First-principles data

When Sr2BeN2 (I4/mmm) (temperature: 300, doping: 20) is calculated with a constant relaxation time in r2SCAN with spin-orbit coupling, the CRTA Seebeck coefficient α at an n-type carrier density of 10²⁰ cm⁻³ and 300 K is -49 μV K⁻¹ and the thermopower at room temperature for hole doping of 10²⁰ cm⁻³ within the constant scattering time approximation is 210 μV K⁻¹. We ran a constant relaxation time in PBEsol with spin-orbit coupling on HoAlSiO (P4/nmm) (temperature: 300, doping: 20) and found that its CRTA Seebeck coefficient α at an n-type carrier density of 10²⁰ cm⁻³ and 300 K is -12 μV K⁻¹ and its thermopower at room temperature for hole doping of 10²⁰ cm⁻³ within the constant scattering time approximation is 76 μV K⁻¹. When Hg4Te3Se (P-43m) (temperature: 300, doping: 20) is calculated with a constant relaxation time in r2SCAN with spin-orbit coupling, the CRTA Seebeck coefficient α at an n-type carrier density of 10²⁰ cm⁻³ and 300 K is -37 μV K⁻¹ and the thermopower at room temperature for hole doping of 10²⁰ cm⁻³ within the constant scattering time approximation is 90 μV K⁻¹. When Bi2TeCl (R-3m) (temperature: 300, doping: 20) is calculated with a constant relaxation time in r2SCAN with spin-orbit coupling, the CRTA Seebeck coefficient α at an n-type carrier density of 10²⁰ cm⁻³ and 300 K is -66 μV K⁻¹ and the thermopower at room temperature for hole doping of 10²⁰ cm⁻³ within the constant scattering time approximation is -2 μV K⁻¹. When AgBiTe2 (R-3m) (temperature: 300, doping: 20) is calculated with a constant relaxation time in r2SCAN with spin-orbit coupling, the CRTA Seebeck coefficient α at an n-type carrier density of 10²⁰ cm⁻³ and 300 K is -114 μV K⁻¹ and the thermopower at room temperature for hole doping of 10²⁰ cm⁻³ within the constant scattering time approximation is 175 μV K⁻¹. We ran a constant relaxation time in r2SCAN on KNa2Cu3Sb2 (R-3m) (temperature: 300, doping: 20) and found that its CRTA Seebeck coefficient α at an n-type carrier density of 10²⁰ cm⁻³ and 300 K is -122 μV K⁻¹ and its thermopower at room temperature for hole doping of 10²⁰ cm⁻³ within the constant scattering time approximation is 117 μV K⁻¹.